Simulation summary

- tetragonal Cu2 Ge2 Tm1 (I4/mmm), (103) surface: r²SCAN (remark: on (103), O next to Tm, H to Ge and Tm) dissociation barrier of adsorbed H₂O (r2SCAN) 0.71 eV, ETS(H₂O dissociation, r²SCAN) -0.23 eV, energy of dissociatively adsorbed H₂O with adjacent fragments, using the r²SCAN functional -0.88 eV
- Hf4C3N (R-3m), (01-18) surface: r²SCAN (remark: on (01−18), O next to Hf, H to C and Hf) dissociation barrier of adsorbed H₂O (r2SCAN) 0.23 eV, ETS(H₂O dissociation, r²SCAN) -0.59 eV
- cubic In1 Ni1 Sb1 (F4̄3m), (111) surface: r²SCAN (remark: on the In side of (111), O next to In, H to Ni) dissociation barrier of adsorbed H₂O (r2SCAN) 0.91 eV, r2SCAN H₂O(g) dissociative chemisorption barrier 0.69 eV, energy of dissociatively adsorbed H₂O with adjacent fragments, using the r²SCAN functional 0.16 eV, ETS(H₂O dissociation, r²SCAN) 0.693 eV
- B11 TiAu (P4/nmm), (001) surface: r²SCAN (remark: on (001), O next to Ti, H to Au and Ti) dissociation barrier of adsorbed H₂O (r2SCAN) 1.05 eV, r2SCAN H₂O(g) dissociative chemisorption barrier 0.77 eV, energy of dissociatively adsorbed H₂O with adjacent fragments, using the r²SCAN functional -0.64 eV, ETS(H₂O dissociation, r²SCAN) 0.766 eV